Q: What does DFT (PBE) give for Sc4GaN5 (C2/m) (-2% biaxial strain in the (100) plane)?
A: The hole effective mass (harmonic mean over directions) is 0.438 m0, the strain energy Es is 12.81 meV atom⁻¹ and the mean in-plane stress (negative in compression) is -9.246 GPa.

Q: What does r²SCAN+D3(BJ) give for TiWO5 (I4mm) (remark: doubtful)?
A: The hole effective mass (harmonic mean over directions) is 1.452 m0.

Task: estimate the SCAN result for Pb4Nb2O9 (P-3m1).
Answer: hole effective mass (harmonic mean over directions) 1.501 m0

Task: estimate the DFT (r2SCAN) result for B1 lead monoselenide (at a pressure of 4 GPa).
Answer: hole effective mass (harmonic mean over directions) 0.104 m0 and melting temperature 1647 K
In experiments on PbSe (Fm-3m) at ambient pressure, the hole mass is 0.34 m_e (weighted average) and the melting point is 1065 °C, or 1338 K (congruent, liquidus maximum at 50.005 at.% Se).

Q: What does DFT-LDA give for ScGaN2 (R-3m)?
A: The hole effective mass (harmonic mean over directions) is 0.656 m0.

Task: estimate the PBE+D3 result for Ge2N2O (Cmc21) (under uniaxial strain of +1.2% in the [001] direction) (remark: doubtful).
Answer: hole effective mass (harmonic mean over directions) 1.416 m0

Q: What does DFT (PBE) give for zinc silicon nitride (P3m1)?
A: The hole effective mass (harmonic mean over directions) is 0.589 m0, the isotropic shear modulus μ (Hill approximation) is 91.46 GPa, the isotropic Young's modulus in the Voigt–Reuss–Hill (VRH) scheme is 232.3 GPa, the elastic stiffness constant C11 is 300.8 GPa and the elastic stiffness constant C12 is 114.5 GPa.

Task: estimate the DFT (r2SCAN) result for pyrargyrite (silver orthothioantimonite) (R3c).
Answer: hole effective mass (harmonic mean over directions) 0.501 m0